compound  symmetry  theory  mass per unit volume [g/cm^3]  energy relative to the most stable decomposition products [meV atom⁻¹]  total DOS at the Fermi energy [per eV per atom]
Y3CuO  Cmcm  GGA-PBEsol  5.86  4  0.81